| Formula | Space group | Case | Theory | Remark | Result |
|---|---|---|---|---|---|
| adsorbed layer of carbon atoms on the N termination of epsilon-TaN(101̄1) | - | surface cell area 1.12 nm² | rev-vdW-DF2 | lies above a mixture of thinner and denser layers in rev-vdW-DF2 | work function at a coverage of 4.5 per nm² 5.13 eV; adsorbate Bader charge, averaged over the adlayer, at 4.5 adsorbates/nm² -0.93 e; work function at a coverage of 5.4 per nm² 5.39 eV; adsorbate Bader charge, averaged over the adlayer, at 5.4 adsorbates/nm² -0.77 e |
| cyclo-CH₂CH₂CH₂CH₂CH₂CH₂CHCH adsorbed on Ru(0001) | - | - | detailed balance with unit sticking on r²SCAN+rVV10//rev-vdW-DF2 | the same calculation in rev-vdW-DF2 missed its lab check on binding energies | log10(k_d/s⁻¹) for desorption at 200 °C -6.0; log10(k_d/s⁻¹) for desorption at 300 °C -1.8; log10(k_d/s⁻¹) for desorption at 400 °C 1.1 |
| gas-phase reaction Se(SiMe3)2 + NH3 → Se(SiMe3)(NH2) + SiHMe3 | - | - | r²SCAN-D4//PBE0-D3(BJ) | not checked against measurements | molar enthalpy of reaction, Δ_rH_m, at 298 K 169.1 kJ mol⁻¹ |
| gas-phase dissociative ionization e⁻ + Si(OtBu)3 → Si(OtBu)2⁺ + OtBu + 2 e⁻ | - | - | B2GP-PLYP-D3(BJ)//ωB97X-D3(BJ) | not checked against measurements | thermodynamic threshold energy at 0 K 10.83 eV |
| surface reaction CH₂C_ads → CH₂_ads + C_ads at the Al-terminated (110) surface of Al₃Ti | - | - | rev-vdW-DF2 | the saddle has no imaginary mode on a rigid slab | carbon–carbon distance in the transition structure (bond being broken) 2.38 Å; Bader charge on the adsorbate in the transition state (net) -3.22 e; change in forward activation energy on including zero-point energy -0.11 eV |
| bare monoclinic HfO2(-111) | - | C atom (in C4H12NSi; bonded to 3 H and C; one of 3 alike) of reacted SiH2(NHtBu)2 (split into C4H12NSi (on Hf and O) and C4H10N (on Hf)), coverage 0.76 per nm² | r²SCAN+rVV10 | other products may be lower | C-H bond length (min) 1.09 Å; longest C–H bond length 1.10 Å; d(C–C) 1.53 Å; height h above the top non-H atom of the adsorbate-free slab 1.9 Å |
| monoclinic gallium oxide | - | Ge substitutional on Ga paired with a Ga vacancy, charge 0, spin 1, on the Ga site with 4 O at a mean 1.84 Å and the Ga site with 4 O at a mean 1.84 Å, about C2h symmetry, nucleus: Ge with 6 O at 1.90 to 1.93 Å, part of the defect, 3.72 Å from the atom with the most spin | DD-PBE0 on HSE06 geometries | - | ⁷³Ge quadrupolar coupling constant -14.1 MHz; Voronoi atomic spin population ρ 0.000 electrons |
| amorphous Al₂O₃ film surface carrying 7.2 fluorine atoms per nm² | - | reaction AlH2* + F* + H2(g) → AlH3* + HF(g) at a top Al atom (originally bonded to 2 O and 2 F), 1.11 nm² surface cell | HSE06-D3(BJ)//r²SCAN+rVV10 | not checked against measurements; a state may be metastable; one patch of a glass that a learned potential made; the surface is metastable, as it has a lower form | reaction energy ΔE for taking up the ligand 2.34 eV |
| gas-phase reaction SiH3CH2CHCH2 → CH3CHCH2 + SiH2 | - | - | RPBE//PBE0-D3(BJ) | not checked against measurements | 298 K enthalpy of reaction 202.9 kJ mol⁻¹ |
| IGZO | P2/m, no. 10 | Sn substitutional on In paired with an O self-interstitial, Ga and Zn ordered in rows, charge +1, C1 symmetry, local vibrational mode: the only one, mainly a stretch of O-O | PBEsol at r²SCAN's lattice | its lab check passed, but had no case like this; the structure may be metastable in r2SCAN | harmonic wavenumber 980 1/cm |
| one Bi atom on free-standing graphene with a single C vacancy whose 3 rim atoms are replaced by N | - | - | rev-vdW-DF2 on r²SCAN+rVV10 geometries | the same calculation in r2SCAN+rVV10 missed its lab check | adsorption energy at the most stable site, relative to the isolated atom (positive = bound) 2.22 eV; energy at the penetration transition state, referenced to the free atom 3.19 eV; energy change from an adatom on the pristine sheet to the most stable site -2.04 eV; E_TS for penetration vs. adatom on the pristine sheet 3.37 eV |
| CH₃* dissociation to CH₂* + H* over the Ru/Si-terminated CsCl-type RuSi(110) slab | - | - | r²SCAN+rVV10//rev-vdW-DF2 | not checked against measurements | ΔE of reaction with adsorbates at infinite separation 0.35 eV |
| methylated a-SiO₂ (SiOCH model) with 2.8 Si-CH₃ and 1.4 OH per nm² | - | reaction CoCp(CO)2 → Co(C5H5)(CO)* + CO (CoCp(CO)2 = dicarbonyl(cyclopentadienyl)cobalt) at a full inhibitor layer of bis(dimethylamino)dimethylsilane (bound by SiMe2(NMe2)2 + H* → SiC4H12N* + C2H7N; 0.7 per nm²), cell footprint 1.45 nm², gas pressure set to 10 Pa | transition-state theory on r²SCAN+rVV10 | not checked against measurements; one patch of a glass that a learned potential made; the slab may have a lower form; with estimated vibrations | log10 of the first-order pre-exponential factor for reaction of the adsorbed species in s⁻¹ at 250 °C 12.5; decadic logarithm of the rate coefficient in s⁻¹ for reaction out of the adsorbed state at 250 °C -11.3 |
| wurtzite Al₀.₇₅Sc₀.₂₅N with 4.17% Ca and 4.17% Zr on the cation sublattice | - | zero stress, single Al₃₂Sc₁₂Zr₂Ca₂N₄₈ SQS, homogeneous polarization switching via the nonpolar h-BN-like phase | r2SCAN meta-GGA | not checked against measurements | switching barrier E_b 111.7 meV per formula unit; E_reversed − E_initial (dopants fixed in place) 18.8 meV per formula unit; ½ΔP on switching, c-axis component 110.2 μC cm⁻² |
| (111) facet of Al₃Sc, Al/Sc-terminated, with adsorbed NH | - | surface cell area 1.16 nm² | rev-vdW-DF2 | not checked against measurements | E_form per adsorbate (mean, 0.9 nm⁻², reference states NH₃(g), H₂(g)) -1.20 eV; E_form per adsorbate (mean, 3.4 nm⁻², reference states NH₃(g), H₂(g)) -1.31 eV; E_form per adsorbate (mean, 5.2 nm⁻², reference states NH₃(g), H₂(g)) -1.25 eV; E_form per adsorbate (mean, 6.9 nm⁻², reference states NH₃(g), H₂(g)) -1.23 eV; E_form per adsorbate (mean, 10.3 nm⁻², reference states NH₃(g), H₂(g)) -1.18 eV |
| polar orthorhombic (Pca21) HfO2 with Fe on 6.25% of the cation sites and compensating vacancies on 1.56% of the O sites | - | stress-free, one quasi-random Hf30Fe2O63 cell, uniform polarization reversal through the tetragonal structure | HSE06 on r²SCAN+rVV10 geometries | the tetragonal structure is distorted | calculated band gap (at the transition state) 3.9 eV |